clean Ge(100)-p(2×2) with buckled dimers, surface Ge atom (bonded to 2 Ge, and to C of the adsorbate; level with the adsorbate-free surface's top heavy atom) beside reacted CH2 (inserted into a surface Ge-Ge bond), surface coverage 0.78 nm⁻² by r2SCAN ΔSCF on r2SCAN+rVV10 geometries (remark: a 3p hole stands in for the 3d one; other products may be lower) => core-level Ge 3d5/2 binding energy (from the vacuum level of the adsorbate-free surface, calibrated to one measured line) 33.48 eV, core-level Ge 3d5/2 binding-energy shift (relative to the substrate's own line) -0.32 eV, initial-state part of the Ge 3d5/2 shift (relative to the substrate's own line) -0.33 eV, final-state (screening) part of the Ge 3d5/2 shift (relative to the substrate's own line) 0.01 eV